{"compound": "Al₅Mo", "space_group": "#167", "system": "Mo antisite on the Al site, Wyckoff multiplicity 18, site symmetry .2", "method": "RPBE + dilute-defect thermodynamics", "remark": "not checked against measurements", "apparent defect formation energy at 300 °C, stoichiometric composition [eV]": 2.19, "E_f^eff (300 °C, 0.2 at.% excess Al) [eV]": 2.97, "E_f^eff (300 °C, 0.2 at.% excess Mo) [eV]": -0.01}
{"compound": "Al₅W", "space_group": "#182", "system": "W antisite on the Al site, Wyckoff multiplicity 2, site symmetry 3.2, lowest such configuration found", "method": "r²SCAN + dilute-defect thermodynamics", "remark": "not checked against measurements", "apparent defect formation energy at 300 °C, stoichiometric composition [eV]": 1.79, "E_f^eff (300 °C, 0.2 at.% excess Al) [eV]": 3.26, "E_f^eff (300 °C, 0.2 at.% excess W) [eV]": -0.01}
{"compound": "ScSi", "space_group": "Cmcm", "system": "Sc vacancy", "method": "RPBE + dilute-defect thermodynamics", "remark": "the same calculation in r2SCAN missed its lab check on diffusion in compounds", "apparent defect formation energy at 300 °C, stoichiometric composition [eV]": 1.94, "E_f^eff (300 °C, 0.2 at.% excess Sc) [eV]": 3.88, "E_f^eff (300 °C, 0.2 at.% excess Si) [eV]": 0.62}
{"compound": "RuSi (ruthenium monosilicide)", "space_group": "#221", "system": "Si self-interstitial, most stable open-site configuration found, dumbbells excluded", "method": "RPBE + dilute-defect thermodynamics", "remark": "not checked against measurements", "apparent defect formation energy at 300 °C, stoichiometric composition [eV]": 5.68, "E_f^eff (300 °C, 0.2 at.% excess Ru) [eV]": 6.34, "E_f^eff (300 °C, 0.2 at.% excess Si) [eV]": 5.02}
{"compound": "CuAl", "space_group": "C2/m", "system": "Al vacancy, site of multiplicity 2 and symmetry 2/m, cell with β = 125°", "method": "r²SCAN + dilute-defect thermodynamics", "remark": "this method missed its lab check on diffusion in compounds", "apparent defect formation energy at 300 °C, stoichiometric composition [eV]": 1.00, "E_f^eff (300 °C, 0.2 at.% excess Al) [eV]": 1.26, "E_f^eff (300 °C, 0.2 at.% excess Cu) [eV]": 0.78}
{"compound": "Al4Ca", "space_group": "I4/mmm", "system": "Ca on Al's site, site of multiplicity 4 and symmetry 4mm", "method": "PBEsol + dilute-defect thermodynamics", "remark": "not checked against measurements", "apparent defect formation energy at 300 °C, stoichiometric composition [eV]": 3.56, "E_f^eff (300 °C, 0.2 at.% excess Al) [eV]": 4.07, "E_f^eff (300 °C, 0.2 at.% excess Ca) [eV]": 1.01}
{"compound": "Mo₃Al", "space_group": "#223", "system": "Mo monovacancy", "method": "r²SCAN + dilute-defect thermodynamics", "remark": "this method missed its lab check on diffusion in compounds", "apparent defect formation energy at 300 °C, stoichiometric composition [eV]": 3.27, "E_f^eff (300 °C, 0.2 at.% excess Al) [eV]": 2.93, "E_f^eff (300 °C, 0.2 at.% excess Mo) [eV]": 3.61}
{"compound": "Cu₃Al", "space_group": "#59", "system": "Cu self-interstitial, near-⟨10-1⟩ Cu-Cu split interstitial at the Cu site, cell setting with a < b", "method": "PBEsol + dilute-defect thermodynamics", "remark": "not checked against measurements", "apparent defect formation energy at 300 °C, stoichiometric composition [eV]": 3.36, "E_f^eff (300 °C, 0.2 at.% excess Al) [eV]": 3.45, "E_f^eff (300 °C, 0.2 at.% excess Cu) [eV]": 3.26}
{"compound": "Ru₂Al₃", "space_group": "#139", "system": "Ru antisite on the Al site, Wyckoff multiplicity 2, site symmetry 4/mmm", "method": "r²SCAN + dilute-defect thermodynamics", "remark": "not checked against measurements; uses lower magnetic states in which it wasn't relaxed", "apparent defect formation energy at 300 °C, stoichiometric composition [eV]": 1.84, "E_f^eff (300 °C, 0.2 at.% excess Al) [eV]": 3.69, "E_f^eff (300 °C, 0.2 at.% excess Ru) [eV]": -0.01}
{"compound": "Al₃Hf", "space_group": "#139", "system": "Hf_Al–Al_i defect pair, most stable configuration found, D0_22 phase", "method": "r²SCAN + dilute-defect thermodynamics", "remark": "not checked against measurements", "apparent defect formation energy at 300 °C, stoichiometric composition [eV]": 1.93, "E_f^eff (300 °C, 0.2 at.% excess Al) [eV]": 3.67, "E_f^eff (300 °C, 0.2 at.% excess Hf) [eV]": 1.21}
{"compound": "Ta2Si", "space_group": "I4/mcm", "system": "interstitial Si, in an open site, not as a dumbbell, lowest such form found", "method": "RPBE + dilute-defect thermodynamics", "remark": "not checked against measurements", "apparent defect formation energy at 300 °C, stoichiometric composition [eV]": 4.97, "E_f^eff (300 °C, 0.2 at.% excess Si) [eV]": 3.36, "E_f^eff (300 °C, 0.2 at.% excess Ta) [eV]": 7.20}
{"compound": "Al₂Sc", "space_group": "#227", "system": "Sc_Al–Al_i defect pair, minimum-energy arrangement from the configurations searched", "method": "RPBE + dilute-defect thermodynamics", "remark": "not checked against measurements", "apparent defect formation energy at 300 °C, stoichiometric composition [eV]": 4.25, "E_f^eff (300 °C, 0.2 at.% excess Al) [eV]": 5.17, "E_f^eff (300 °C, 0.2 at.% excess Sc) [eV]": 3.34}
{"compound": "TiSi (titanium monosilicide)", "space_group": "#62", "system": "Ti_Si–Si_i defect pair, minimum-energy arrangement from the configurations searched", "method": "PBEsol + dilute-defect thermodynamics", "remark": "not checked against measurements", "apparent defect formation energy at 300 °C, stoichiometric composition [eV]": 5.78, "E_f^eff (300 °C, 0.2 at.% excess Si) [eV]": 7.47, "E_f^eff (300 °C, 0.2 at.% excess Ti) [eV]": 4.12}
{"compound": "Pd2Si", "space_group": "P-62m", "system": "Pd vacancy, site of multiplicity 3 and symmetry m2m, lowest such form found", "method": "r²SCAN + dilute-defect thermodynamics", "remark": "this method missed its lab check on diffusion in compounds; the crystal distorts easily, so it may depend on the cell", "apparent defect formation energy at 300 °C, stoichiometric composition [eV]": 0.90, "E_f^eff (300 °C, 0.2 at.% excess Pd) [eV]": 1.42, "E_f^eff (300 °C, 0.2 at.% excess Si) [eV]": 0.59}
{"compound": "NbSi₂ (niobium disilicide)", "space_group": "#180", "system": "Si antisite on the Nb site", "method": "PBEsol + dilute-defect thermodynamics", "remark": "not checked against measurements", "apparent defect formation energy at 300 °C, stoichiometric composition [eV]": 3.23, "E_f^eff (300 °C, 0.2 at.% excess Nb) [eV]": 6.59, "E_f^eff (300 °C, 0.2 at.% excess Si) [eV]": 0.00}
{"compound": "CaSi2", "space_group": "R-3m", "system": "interstitial Ca, in an open site, not as a dumbbell, lowest such form found", "method": "PBEsol + dilute-defect thermodynamics", "remark": "not checked against measurements", "apparent defect formation energy at 300 °C, stoichiometric composition [eV]": 3.61, "E_f^eff (300 °C, 0.2 at.% excess Ca) [eV]": 1.46, "E_f^eff (300 °C, 0.2 at.% excess Si) [eV]": 4.45}
{"compound": "Pt2Si", "space_group": "I4/mmm", "system": "Si on Pt's site", "method": "r²SCAN + dilute-defect thermodynamics", "remark": "not checked against measurements", "apparent defect formation energy at 300 °C, stoichiometric composition [eV]": 2.88, "E_f^eff (300 °C, 0.2 at.% excess Pt) [eV]": 4.62, "E_f^eff (300 °C, 0.2 at.% excess Si) [eV]": -0.02}
{"compound": "PtAl", "space_group": "#198", "system": "Pt monovacancy", "method": "PBEsol + dilute-defect thermodynamics", "remark": "the same calculation in r2SCAN missed its lab check on diffusion in compounds", "apparent defect formation energy at 300 °C, stoichiometric composition [eV]": 1.56, "E_f^eff (300 °C, 0.2 at.% excess Al) [eV]": 0.41, "E_f^eff (300 °C, 0.2 at.% excess Pt) [eV]": 2.33}
{"compound": "Ni₂Al₃", "space_group": "#164", "system": "Al self-interstitial, most stable open-site configuration found, dumbbells excluded", "method": "PBEsol + dilute-defect thermodynamics", "remark": "not checked against measurements", "apparent defect formation energy at 300 °C, stoichiometric composition [eV]": 0.53, "E_f^eff (300 °C, 0.2 at.% excess Al) [eV]": 0.32, "E_f^eff (300 °C, 0.2 at.% excess Ni) [eV]": 0.88}
{"compound": "ScAl", "space_group": "#221", "system": "Al self-interstitial, Al-Al split interstitial at an Al site, axis close to ⟨-111⟩", "method": "RPBE + dilute-defect thermodynamics", "remark": "not checked against measurements", "apparent defect formation energy at 300 °C, stoichiometric composition [eV]": 2.99, "E_f^eff (300 °C, 0.2 at.% excess Al) [eV]": 2.47, "E_f^eff (300 °C, 0.2 at.% excess Sc) [eV]": 3.34}
{"compound": "Al₃Ti (titanium trialuminide)", "space_group": "#139", "system": "Al monovacancy, multiplicity 2, point symmetry D_4h, Strukturbericht D0_22", "method": "r²SCAN + dilute-defect thermodynamics", "remark": "this method missed its lab check on diffusion in compounds; uses lower magnetic states in which it wasn't relaxed", "apparent defect formation energy at 300 °C, stoichiometric composition [eV]": 2.38, "E_f^eff (300 °C, 0.2 at.% excess Al) [eV]": 2.71, "E_f^eff (300 °C, 0.2 at.% excess Ti) [eV]": 2.04}
{"compound": "Al2Ca", "space_group": "Fd-3m", "system": "Ca vacancy", "method": "RPBE + dilute-defect thermodynamics", "remark": "the same calculation in r2SCAN missed its lab check on diffusion in compounds", "apparent defect formation energy at 300 °C, stoichiometric composition [eV]": 1.35, "E_f^eff (300 °C, 0.2 at.% excess Al) [eV]": 0.55, "E_f^eff (300 °C, 0.2 at.% excess Ca) [eV]": 2.47}
{"compound": "CoSi₂ (cobalt disilicide)", "space_group": "#225", "system": "Co monovacancy", "method": "r²SCAN + dilute-defect thermodynamics", "remark": "this method missed its lab check on diffusion in compounds", "apparent defect formation energy at 300 °C, stoichiometric composition [eV]": 0.82, "E_f^eff (300 °C, 0.2 at.% excess Co) [eV]": 1.44, "E_f^eff (300 °C, 0.2 at.% excess Si) [eV]": 0.43}
{"compound": "Rh₂Si", "space_group": "#62", "system": "Rh antisite on the Si site", "method": "PBEsol + dilute-defect thermodynamics", "remark": "not checked against measurements", "apparent defect formation energy at 300 °C, stoichiometric composition [eV]": 1.54, "E_f^eff (300 °C, 0.2 at.% excess Rh) [eV]": 0.00, "E_f^eff (300 °C, 0.2 at.% excess Si) [eV]": 4.16}